Simulation summary

## tetragonal ordered PbSe0.5Te0.5 (space group P4/mmm)
r²SCAN results
hole eff. mass (directional harmonic avg.): 0.111 mₑ

## triclinic Hf2ZrSi3N8 (space group P1), -2% isotropic strain within the (010) plane
PBEsol results
hole eff. mass (directional harmonic avg.): 1.472 mₑ
elastic strain energy: 9.374 meV per atom
average of the two in-plane principal stresses (tension taken as positive): -6.670 GPa

## NaCO2 (space group P21/c), -1% uniaxial strain along [010]
WC results
remark: doubtful
hole eff. mass (directional harmonic avg.): 5.715 mₑ

## tetragonal Sr2HfTiO6 (space group P4/mmm), at a pressure of 6 GPa
optB88-vdW results
remark: doubtful
hole eff. mass (directional harmonic avg.): 1.195 mₑ

## trigonal ordered MoS0.25Se1.75 (space group P3m1)
PBE+D3(BJ) results
hole eff. mass (directional harmonic avg.): 1.084 mₑ

## monoclinic BaTi2O5 (space group C2), -3.6% isotropic strain within the (100) plane
PBEsol results
hole eff. mass (directional harmonic avg.): 2.036 mₑ
elastic strain energy: 27.59 meV per atom
average of the two in-plane principal stresses (tension taken as positive): -10.51 GPa

## tetragonal K4SrSe2I2 (space group P4/mmm)
PBEsol results
remark: doubtful
hole eff. mass (directional harmonic avg.): 1.905 mₑ

## tetragonal Pb3ZrTi2O9 (space group P4mm), -3% isotropic strain within the (001) plane
PBEsol results
hole eff. mass (directional harmonic avg.): 0.491 mₑ
elastic strain energy: 9.403 meV per atom
average of the two in-plane principal stresses (tension taken as positive): -3.356 GPa

## ZnWO4 (space group P2/c), +0.5% biaxial strain in the (001) plane
PBE results
remark: doubtful
hole eff. mass (directional harmonic avg.): 2.342 mₑ

## rock-salt CaS (space group Fm-3m)
WC results
hole eff. mass (directional harmonic avg.): 0.487 mₑ

## tetragonal TaSbV2O10 (space group P4)
RPBE results
remark: doubtful
hole eff. mass (directional harmonic avg.): 2.166 mₑ

## monoclinic ordered Hf0.5Zr0.5Se2 (space group P2_1/m), -2% axial strain in the [100] direction
r²SCAN results
remark: doubtful
hole eff. mass (directional harmonic avg.): 0.334 mₑ

## Sn5Ge3O8 (space group Imm2), +0.75% biaxial strain in the (001) plane
r²SCAN results
hole eff. mass (directional harmonic avg.): 1.600 mₑ

## tetragonal Ca6PAsCl6 (space group P4/mmm)
PBEsol results
hole eff. mass (directional harmonic avg.): 0.400 mₑ

## 21R-SiC, (0001) plane strained biaxially by +3.6%, remaining dimensions unchanged
GFN1-xTB (tight binding) results
hole eff. mass (directional harmonic avg.): 0.760 mₑ
measured: unstrained SiC (6H, P63mc): hole mass 1 m_e

## monoclinic K4P3Cl3 (space group Cm)
PBE results
remark: doubtful
hole eff. mass (directional harmonic avg.): 4.956 mₑ

## MgCdZn2O4 (space group Amm2)
PBEsol+D3 results
hole eff. mass (directional harmonic avg.): 0.514 mₑ
Voigt–Reuss–Hill shear modulus: 22.15 GPa
Young's modulus (Voigt–Reuss–Hill average): 62.75 GPa
Voigt-Reuss-Hill Poisson ratio ν_VRH: 0.416
longitudinal wave velocity of the polycrystalline aggregate: 5.435 km/s

## tetragonal LaZnPO (space group P4/nmm), +1% isotropic strain within the (100) plane
PBE results
hole eff. mass (directional harmonic avg.): 0.419 mₑ
elastic strain energy: 1.611 meV per atom
average of the two in-plane principal stresses (tension taken as positive): 1.491 GPa

## monoclinic Ge5Si9 (space group C2), -0.8% isotropic strain within the (001) plane
r²SCAN results
hole eff. mass (directional harmonic avg.): 0.187 mₑ
elastic strain energy: 1.641 meV per atom
average of the two in-plane principal stresses (tension taken as positive): -1.571 GPa

## tetragonal ZnSnO2 (space group P4mm)
PBE+D3(BJ) results
remark: doubtful
hole eff. mass (directional harmonic avg.): 1.178 mₑ

## hexagonal K5CuSe3 (space group P-62m)
PBEsol results
remark: doubtful
hole eff. mass (directional harmonic avg.): 6.576 mₑ

## tetragonal In3P2As (space group I-4m2)
LDA results
remark: doubtful: the gap is so narrow that the bands may be inverted
hole eff. mass (directional harmonic avg.): 0.055 mₑ

## GaVO4 (space group Cmmm), at 15 GPa
PBE results
hole eff. mass (directional harmonic avg.): 1.701 mₑ

## monoclinic Sc4InYN6 (space group Cm)
vdW-DF-cx results
hole eff. mass (directional harmonic avg.): 0.474 mₑ

## cotunnite-type CaH2 (space group Pnma), -1.6% isotropic strain within the (010) plane
WC results
remark: doubtful
hole eff. mass (directional harmonic avg.): 2.584 mₑ

## α-Mg2SiO4, +0.8% axial strain in the [100] direction
r²SCAN results
hole eff. mass (directional harmonic avg.): 2.183 mₑ
elastic strain energy: 0.293 meV per atom
uniaxial stress (tension positive): 1.425 GPa

## cubic Li3Bi
LDA (VWN) results
hole eff. mass (directional harmonic avg.): 0.218 mₑ

## monoclinic ZnSn5O6 (space group Cm)
vdW-DF results
hole eff. mass (directional harmonic avg.): 0.774 mₑ

## Sn2HfS5Se (space group P3m1)
LDA results
hole eff. mass (directional harmonic avg.): 0.543 mₑ

## WMoO6 (space group Pmn21)
rev-vdW-DF2 results
hole eff. mass (directional harmonic avg.): 1.850 mₑ

## CaGa2HfO6 (space group R-3), at 3 GPa
PBEsol results
remark: doubtful
hole eff. mass (directional harmonic avg.): 2.146 mₑ

## cubic CoSbS (space group P2_13)
LDA results
hole eff. mass (directional harmonic avg.): 0.532 mₑ